When Ba₆TeSe₃S₂ (space group No. 12) is calculated with r2SCAN+rVV10, the rate of change of the band gap with pressure is -57.7 meV/GPa, the theoretical band gap volume deformation potential is 2.33 eV, the theoretical slope of the minimum direct gap vs. ln(V/V0) is 2.35 eV and the K is 40.3 GPa.

When Be₃Mn₄Ge₃O₁₂S (space group No. 218) is calculated with r2SCAN+U, the electron occupation of the 3d subshell per manganese atom is 5.2, the VBM-referenced center of mass of the occupied Mn 3d partial DOS is -2.08 eV, the electron occupation of the 4s subshell per germanium atom is 0.5, the VBM-referenced center of mass of the occupied Ge 4s partial DOS is -7.97 eV, the electron occupation of the 4p subshell per germanium atom is 1.0 and the VBM-referenced center of mass of the occupied Ge 4p partial DOS is -4.93 eV.

When LiReO₂F₄ (space group No. 113) is calculated with hybrid DFT (HSE06), the theoretical electronic band gap is 5.01 eV.

We ran DFT (r2SCAN) on La₆Ni₆P₁₇ (space group No. 217) and found that its Drude plasma frequency is 1.59 eV, its root-mean-square Fermi velocity is 2.85 ×10⁵ m/s and its product of resistivity and mean free path is 58.1 ×10⁻¹⁶ Ω m².

We ran r2SCAN+rVV10 on Ti2TeSe3 (space group Pm) and found that its mean imaginary dielectric constant ε₂ due to interband transitions at wavelengths of 800 to 2500 nm is 18.

We ran r2SCAN+rVV10 on La₄Bi₂AsP (space group No. 10) (remark: metallic, and in good metals electrons carry most of the heat) and found that its Pugh's ratio B/G is 1.72, its P-wave velocity VP is 4.00 km/s, its shear sound velocity is 2.29 km/s, its average speed of sound is 2.54 km/s, its ΘD is 238 K and its minimum lattice thermal conductivity κ_min is 0.47 W/m-K.

We ran DFT (r2SCAN) on CaNi₂P₂ (space group No. 129) and found that its electron occupation of the 3d subshell per nickel atom is 8.9, its barycentre of the filled part of the Ni 3d band referenced to the Fermi energy is -2.42 eV, its electron occupation of the 3p subshell per phosphorus atom is 4.0 and its barycentre of the filled part of the P 3p band referenced to the Fermi energy is -4.37 eV.

When C₂₆H₃₀N₈NiS₄ (space group No. 2) is calculated with r2SCAN+rVV10 shifted to the HSE06 gap, the theoretical onset energy in excess of the band gap Eg is 0.20 eV, the optical absorption edge at 10 μm⁻¹ (direct transitions only) is 2.64 eV, the α_direct at λ = 589 nm is 0.00 per μm and the ideal solar cell efficiency for a 0.5 μm thick absorber with direct absorption only is 6.4 %.